## monoclinic LuYSi₂O₇ (space group C2, no. 5)
GGA-PBEsol results
minimum distance from Y to its nearest neighbors: 2.222 Å
longest Y bond length in the first coordination shell: 2.334 Å

## Y3Sc4N7 (space group Cm)
r²SCAN results
minimum distance from Y to its nearest neighbors: 2.297 Å
longest Y bond length in the first coordination shell: 2.452 Å